Simulation summary

(100)-oriented Si$_{0.5}$Ge$_{0.5}$ (2×1 reconstruction, starting termination of one H per dimer atom, subsequent HF uptake of 2.4 nm⁻²), recoil ejection of SiH2 from the surface, 5.216 eV center-of-mass recoil of SiH$_{2}$ along the outward normal, with its Si atom 2.95 Å below the highest atom and 2 Si-Ge bonds to the substrate, cell area 1.22 nm², T = 0 K, one trajectory
functional: r2SCAN molecular dynamics
rise of the SiH2 (at 10.3 fs): 0.57 Å
rise of the SiH2 (at 20.8 fs): 1.06 Å
rise of the SiH2 (at 34.3 fs): 1.52 Å
rise of the SiH2 (at 55.3 fs): 2.01 Å
rise of the SiH2 (at 83.8 fs): 2.51 Å
rise of the SiH2 (at 115.3 fs): 3.02 Å